Formula; Symmetry; Method; Volume per atom [Å3/atom]
Fr2PBr5; I4mm; r2SCAN+D3(BJ)-ATM; 40
In5SnSb3Te; P1; r2SCAN; 36
LaCu2P2; I4/mmm; LDA; 16
MnNi2O6; P-31m; r2SCAN+rVV10; 10